Calculations on rock-salt PbTe (Fm-3m) with r²SCAN yield a modulus of rigidity (Hill average) of 26.31 GPa, a Hill Young's modulus EH of 65.30 GPa, an energy relative to the NiAs-type phase of -40.61 meV/atom, a Hill-averaged Poisson ratio of 0.241, a longitudinal wave velocity of the polycrystalline aggregate of 3.111 km/s and a transverse wave speed cT in a polycrystalline solid of 1.817 km/s. When PbTe (Fm-3m) is measured, the shear modulus is 22.6 GPa, the Young's modulus is 58 GPa, the Poisson's ratio is 0.26, the longitudinal speed of sound is 2910 m/s (rock-salt, ultrasonic) and the transverse speed of sound is 1600 m/s (NaCl type).